r²SCAN run on PdAg4 (Immm, #71) finished: mean density of states in a window of roughly ±0.4 eV centred on E_F = 0.286 states/eV per atom
r²SCAN+D3(BJ) run on WNbSe2S2 (P3m1, #156), 4 + 4 superlattice finished: mean density of states in a window of roughly ±0.4 eV centred on E_F = 0.396 states/eV per atom
r²SCAN+SOC run on TiNbC (P3m1, #156), 3 + 3 superlattice finished: mean density of states in a window of roughly ±0.4 eV centred on E_F = 0.686 states/eV per atom
r²SCAN+rVV10 run on HfTaS2Se2 (Cm) finished: mean density of states in a window of roughly ±0.4 eV centred on E_F = 0.361 states/eV per atom
GGA-PBEsol run on GdZn2Si2 (I4/mmm) finished: mean density of states in a window of roughly ±0.4 eV centred on E_F = 0.512 states/eV per atom, degree of spin polarisation around E_F = -32.63 %, largest local magnetic moment (spin contribution) = 6.727 μ_B
TM run on HfPdRuCu (P4/mmm, #123), 2 + 2 superlattice finished: mean density of states in a window of roughly ±0.4 eV centred on E_F = 0.477 states/eV per atom
r²SCAN run on Ru3AsP (P3m1, #156), 3 + 3 superlattice finished: mean density of states in a window of roughly ±0.4 eV centred on E_F = 0.603 states/eV per atom
MS2 run on TaMoRh2 (P4/mmm), 1 + 1 superlattice finished: mean density of states in a window of roughly ±0.4 eV centred on E_F = 0.705 states/eV per atom